- ScCu2AlGa2 (Cccm): r2SCAN+SOC (remark: doubtful: the cell and its end members may not have kept one structure) ΔE_mix vs. P6/mmm ScCu2Al3 and P6/mmm ScCu2Ga3 -14.15 meV/atom